Computed values

Q: What does optB88-vdW//rev-vdW-DF2 give for the reaction Ru(acac)* + H* → Ru* + Hacac* on Ru/Si-terminated CsCl-type RuSi(110) (Hacac: acetylacetone (enol), acac: acetylacetonate) (remark: this method puts whole depositions too far uphill)?
A: The Δ<sub>r</sub>E for separately adsorbed species is 0.86 eV.

Task: estimate the vdW-DF2 result for iPrOH adsorbed on TiN(111), with a full layer of O in the places of the next N, and H on one O in three (coverage 1.08 per nm², intact) (remark: not checked against measurements; an idealized termination).
Answer: binding energy to the surface (negative if bound) -0.69 eV

Q: What does TASK on r2SCAN+rVV10 geometries give for a parallel-plate capacitor of wurtzite-type Al<sub>0.86</sub>Sc<sub>0.14</sub>N(0001) with both Mo(111) plates grounded (8 cation planes thick, ordered alloy with zigzag chains of the rarer cation, bcc Mo strained to fit the film, abrupt single-domain model) (remark: the same calculation in r2SCAN+rVV10 missed its lab check; the electrode is strained by up to 5.8%; includes any change in the interface's bonding)?
A: The switching-induced shift of the electron injection barrier (P away from minus toward the electrode) is 0.28 eV.

Q: What does B2GP-PLYP-D3(BJ)//ωB97X-D3(BJ) give for gaseous Cu(acac)(PF3) (name: (acetylacetonato)(trifluorophosphine)copper) (remark: not checked against measurements)?
A: The vertical IE is 8.48 eV, the adiabatic IP is 8.05 eV, the AEA is 0.13 eV and the VDE of the anion is 2.95 eV.

Task: estimate the HSE06 result for the N_O defect in a-In-Ga-O (In/Ga = 1/5) (at an O site originally bonded to Ga at 1.83 Å, Ga at 1.95 Å, Ga at 1.95 Å) (remark: a learned potential made the glass; not checked against measurements, and a related check on crystals missed; the RPA puts such levels lower in energy; one site in one model).
Answer: (-/+) charge transition level below the CBM 0.77 eV

Q: What does RPBE + Boltzmann transport with electron-phonon scattering give for anti-CdI2-type Ti<sub>2</sub>O (remark: the same calculation in r2SCAN missed its lab check on Hall coefficients for a constant mean free path)?
A: The weak-field ordinary Hall coefficient at 295 K with the magnetic field along the a axis is -3.76 ×10⁻¹⁰ m³/C, the ordinary part of the weak-field Hall coefficient at 295 K for H//c (R<sub>H</sub> < 0 if electron-like) is -0.881 ×10⁻¹⁰ m³/C, the direction-averaged initial slope dρ_H/dB of the ordinary Hall resistivity at 295 K (negative if electron-like) is -2.80 ×10⁻¹⁰ m³/C and the phonon-limited Hall mobility at 295 K from direction-averaged transport coefficients is 12 cm²/Vs.

Task: estimate the r2SCAN result for rock salt AlN with Mg on 8.33% of the cation sites and Ti on 8.33% of the cation sites (stress-free, one quasi-random Al40Mg4Ti4N48 cell) (remark: not checked against measurements).
Answer: lattice constant a 4.082 Å

Task: estimate the rev-vdW-DF2 result for COH* → OH* + C* on Al/Co-terminated CoAl(110) (remark: this method missed its lab check).
Answer: E<sub>TS</sub> − E<sub>IS</sub>, with the adsorbed reactant as initial state 0.97 eV

Task: estimate the rev-vdW-DF2 result for a bilayer of α-In2Se3-type Ga2Se3 (fourfold side down) on α-In2Se3-type Ga2Se3 (fourfold side up) sliding from AcBbA BcCaB to AcBbA CaAbC stacking (sites lettered from the bottom, anions in capitals) (remark: the same calculation in r2SCAN+rVV10 missed its lab check; sensitive to the choice of valence shells).
Answer: shear domain-wall width w from the Frenkel-Kontorova (FK) model 3.76 nm

Task: estimate the PBEsol ΔSCF on r2SCAN+rVV10 geometries result for a Sn atom (in C4H13N2Sn; bonded to H and 2 N, and to O of the surface) of the adsorbed product of the step O-Sn(NMe2)3* → O-SnH(NMe2)2* + MeN=CH2 (earlier: Sn(NMe2)4 binds at O-H and loses NMe2 as HNMe2) on (101) surface of α-cristobalite SiO<sub>2</sub> with a single-silanol density of 4.9 nm⁻² (coverage 0.61 per nm²) (remark: its lab check passed, but had no case like this; its calibration, in a metal, may not carry over; the product may have lower forms).
Answer: Sn 3d5/2 XPS binding energy referred to the vacuum level of the surface before adsorption and calibrated to a single measured peak 492.93 eV

Q: What does ωB97M-V/C-PCM//B3LYP-D4 give for the aqueous cleavage of the Si-O bond of Si(OH)3-OCH3 (a cluster model of deposited SiO2) by HF2⁻ (3 further explicit waters, etchant at 1 mol/L, associative path) (remark: this method missed its lab check)?
A: The Gibbs free energy barrier at 25 °C (largest rise from the reactants or any preceding minimum) is 57.0 kJ/mol and the log10 of the Eyring rate constant per bond (s⁻¹) at 25 °C and 1 M etchant is 2.8.

Q: What does HSE06 on r2SCAN+rVV10 geometries give for Sc,F-codoped t-Hf<sub>0.5</sub>Zr<sub>0.5</sub>O<sub>2</sub> (P42/nmc) with 6.25% Sc on the cation sublattice and 3.12% F on the anion sublattice (stress-free, one quasi-random Hf15Zr15Sc2O62F2 cell) (remark: not checked against measurements)?
A: The offset of the highest occupied level from that of the polar Pca2_1 phase, aligned at the anions is -0.14 eV and the CBM position referenced to the CBM of the polar Pca21 phase, using anion alignment is 0.11 eV.

Q: What does r2SCAN give for a Ru dopant on a Zr site in monoclinic ZrO<sub>2</sub> (space group No. 14) (net spin 1 μB at charge -3 and 0 μB at charge -4, in a metastable form at charge -3) (remark: one charge is never the lowest (negative U); a lower electronic state was found; the host also self-traps holes; such energies were too low in their lab check)?
A: The vertical emission energy for radiative hole capture at charge state -4 is 2.26 eV.

Task: estimate the r2SCAN+rVV10 result for an unsupported (001) slab of rutile TiO<sub>2</sub> (space group P42/mnm) containing 10 cation layers (2×2 cell, with 4 NH3 taken up on each face per 84 Å² cell) (remark: not checked against measurements; sensitive to the arrangement of H).
Answer: absolute value of the vacuum-level discontinuity across the film 0.01 eV and Δ(E<sub>vac</sub> − E<sub>VBM</sub>) relative to the bare film (bulk VBM, mean of the two faces) -1.98 eV

Q: What does PBEsol give for the band of the Hf-N stretch of N bonded to two C and Hf (mixed with the rock of CH3 bonded to C; skeletal bend at N bonded to two C and Hf; 3 modes per cell) at the reacting site after the step Si-H* + Hf(NEtMe)4 → Si-Hf(NEtMe)3* + HNEtMe on (2×1)-reconstructed Si(100) surface with each dimer atom capped by a single H (1.2 nm² cell) (remark: the product may have lower forms)?
A: The ⟨d⟩ of the stretching bonds is 2.006 Å.

Task: estimate the r2SCAN+rVV10 result for Sc-doped polar orthorhombic ZrO<sub>2</sub> (Pca2₁) with Sc on 6.25% of cation sites and charge-compensating vacancies on 1.56% of O sites ((111) film at +2% biaxial strain, one quasi-random Zr30Sc2O63 cell, uniform polarization reversal through the tetragonal structure) (remark: this method missed its lab check; real films switch at far lower fields).
Answer: E<sub>c</sub> (intrinsic, max. path slope, forward) 5.6 MV/cm and intrinsic E<sub>c</sub> from the steepest slope of the path (backward) 5.8 MV/cm